Computed values

According to DFT (r2SCAN), SrCaO2 (R-3m) (temperature: 300 K) has a lattice thermal conductivity (k_L) of 8.5 W/m-K, an isotope-pure lattice thermal conductivity (LTC) of 8.6 W/m-K, a polycrystalline lattice thermal conductivity (100 nm grain size) of 5.8 W/m-K, a lattice component of thermal diffusivity of 3.7 mm²/s, an isochoric volumetric heat capacity of 2.34 MJ/(m³ K) and an anharmonic phonon line width in % of frequency (heat-capacity-weighted average) of 2.4. According to DFT (r2SCAN), NaSr3SbO6 (R-3c) (temperature: 600 K) has a lattice thermal conductivity (k_L) of 2.6 W/m-K, an isotope-pure lattice thermal conductivity (LTC) of 2.6 W/m-K, a polycrystalline lattice thermal conductivity (100 nm grain size) of 2.1 W/m-K, a lattice component of thermal diffusivity of 0.95 mm²/s, an isochoric volumetric heat capacity of 2.70 MJ/(m³ K) and an anharmonic phonon line width in % of frequency (heat-capacity-weighted average) of 4.3.